DFT results

With r²SCAN-D4/SMD//B3LYP-D4, we obtain for the wet chemical oxidation of the Si-Sn bond in SiGeSn (cluster model SiF₃-SnH₃) by HO₂⁻ in water (explicit solvation by 3 extra waters, 1 molar etchant, oxidation in more than one elementary step) (remark: this method missed its lab check) a Gibbs energy of the seventh intermediate relative to the separated reactants (adduct, 25 °C) of -64.1 kJ/mol, a Gibbs energy of the eighth transition state relative to the separated reactants (Sn-O forms, Si-Sn breaks and O-O breaks, 25 °C) of -68.1 kJ/mol and a Gibbs energy of the product complex relative to the separated reactants (25 °C) of -519.3 kJ/mol.
With ωB97M-V/C-PCM//B3LYP-D4, we obtain for H₃PO₄-promoted hydrolytic cleavage of the Si–N bond of Si(OSiH₃)(NH₂)₂-NHSiH₃ (a cluster representing silicon oxynitride) in water (associative attack at 1 molar etchant, with 3 more water molecules included explicitly) (remark: this method missed its lab check) a Gibbs energy of the seventh intermediate relative to the separated reactants (adduct, 25 °C) of 13.1 kJ/mol, a Gibbs energy of the eighth transition state relative to the separated reactants (Si-N breaks, 25 °C) of 29.2 kJ/mol and a Gibbs energy of the product complex relative to the separated reactants (25 °C) of -46.0 kJ/mol.
Calculations on aqueous-phase silicon–nitrogen bond hydrolysis assisted by H₃PO₄ in silicon nitride modeled as the Si(NH₂)₂(OH)-N(SiH₃)₂ cluster (associative attack at 1 molar etchant, with 3 more water molecules included explicitly) with PBE0-D3(BJ)/SMD//B3LYP-D4 (remark: this method missed its lab check) yield a Gibbs energy of the seventh intermediate relative to the separated reactants (adduct, 25 °C) of -7.1 kJ/mol, a Gibbs energy of the eighth transition state relative to the separated reactants (H transfer, 25 °C) of 7.3 kJ/mol, a Gibbs energy of the eighth intermediate relative to the separated reactants (adduct, 25 °C) of -29.0 kJ/mol, a Gibbs energy of the ninth transition state relative to the separated reactants (Si-N breaks, 25 °C) of -16.4 kJ/mol and a Gibbs energy of the product complex relative to the separated reactants (25 °C) of -75.3 kJ/mol.
With LC-ωPBE-D3(BJ)/SMD//B3LYP-D4, we obtain for the aqueous cleavage of the Si-N bond of Si(NH2)2F-NHSiH3 (a cluster model of silicon nitride) by water (helped by H2SO4) (3 further explicit waters, etchant at 1 mol/L, its parts already together, associative path) (remark: this method missed its lab check) a Gibbs energy of the seventh intermediate relative to the separated reactants (adduct, 25 °C) of -103.3 kJ/mol, a Gibbs energy of the eighth intermediate relative to the separated reactants (adduct, 25 °C) of -110.7 kJ/mol, a Gibbs energy of the ninth transition state relative to the separated reactants (Si-N breaks, 25 °C) of -85.0 kJ/mol and a Gibbs energy of the product complex relative to the separated reactants (25 °C) of -128.8 kJ/mol.